First-principles data

LAK on r2SCAN geometries gives an O atom (bonded to 2 In, 1 Ga and 1 Zn; 3.63 Å from the defect) at interstitial H (charge -1; as a hydroxyl; nearest metals Ga at 2.4 Å, Zn at 2.6 Å, Ga at 2.6 Å, In at 2.7 Å and In at 2.9 Å) in non-crystalline InGaZnO4 formed by cooling at 3 kelvin per picosecond (remark: such values missed their lab check; a learned potential made the glass; metals trap two of the electrons, and in HSE06 such forms are almost never as stable as charge +1; includes a lasting rearrangement of the glass) a C_Q(¹⁷O) of -2.59 MHz.
LAK on r2SCAN geometries gives an O atom (bonded to 3 In and 1 Ga; 2.48 Å from the defect) at an O vacancy holding one H (charge -1; as H on metal; the missing O was bonded to 3 In and 1 Zn; nearest metals Ga at 1.6 Å, In at 1.7 Å, In at 2.4 Å, Zn at 3.0 Å and In at 3.6 Å) in amorphous InGaZnO_x (In/Ga/Zn molar ratio 2/1/1) (remark: such values missed their lab check; a learned potential made the glass; metals trap two of the electrons, and in HSE06 such forms are almost never as stable as charge +1) a C_Q(¹⁷O) of 3.31 MHz.
DFT (r2SCAN) predicts that an O atom (bonded to 2 In and 2 Zn; 3.04 Å from the defect) at interstitial H (charge +1; as a hydroxyl; nearest metals In at 2.6 Å, In at 2.7 Å, Zn at 2.9 Å, In at 3.2 Å and In at 3.3 Å) in amorphous In-Ga-Zn oxide (In:Ga:Zn = 4:2:3) (remark: such values missed their lab check; a learned potential made the glass; the sign means little, as η is near 1) has a C_Q(¹⁷O) of -1.47 MHz and an electric field gradient asymmetry parameter of 0.94.
LAK on r2SCAN geometries gives an O atom (bonded to 4 Zn; 3.23 Å from the defect) at interstitial H (charge -1; as H on metal; nearest metals Zn at 1.6 Å, Zn at 1.7 Å, Zn at 2.7 Å, Zn at 2.7 Å and Zn at 2.8 Å) in amorphous In-Zn oxide (In:Zn = 1:5) (remark: such values missed their lab check; a learned potential made the glass; usually not the lowest form at this charge; the sign means little, as η is near 1) a C_Q(¹⁷O) of 2.15 MHz.